Computed values

Q: What does r²SCAN give for trigonal V2NaK2CsO6F2 [P-3m1, #164]?
A: The cell volume per atom is 17.2 Å³ per atom.

Task: estimate the r²SCAN result for rhombohedral Ni2Er2I [R-3m, #166].
Answer: cell volume per atom 22.7 Å³ per atom

Q: What does r2SCAN+rVV10 give for spinel CdLu2Se4?
A: The cell volume per atom is 27.2 Å³ per atom.

Task: estimate the GGA-PBE result for orthorhombic OsLa2 [Pnnm, #58].
Answer: cell volume per atom 33.0 Å³ per atom

Task: estimate the r²SCAN result for trigonal Ba4O3Cl2 [P-3m1, #164].
Answer: cell volume per atom 27.6 Å³ per atom

Q: What does r²SCAN give for orthorhombic Pt2ScPr2 [Immm, #71]?
A: The cell volume per atom is 24.6 Å³ per atom.

Task: estimate the r²SCAN result for tetragonal Ni2TmGe2 [I4/mmm, #139].
Answer: cell volume per atom 15.5 Å³ per atom

Task: estimate the r²SCAN result for YRhIrSi2 [P4/nmm].
Answer: cell volume per atom 16.3 Å³ per atom

Q: What does r2SCAN+rVV10 give for monoclinic SrSbS3 [Cc, #9]?
A: The cell volume per atom is 28.0 Å³ per atom.

Task: estimate the r²SCAN result for RaBa3O4 [Pm-3m].
Answer: cell volume per atom 21.9 Å³ per atom

Q: What does r2SCAN+rVV10 give for cubic Pd3KSi [Pm-3m, #221]?
A: The cell volume per atom is 19.7 Å³ per atom.

Q: What does r²SCAN give for orthorhombic perovskite CaKF3?
A: The cell volume per atom is 16.5 Å³ per atom.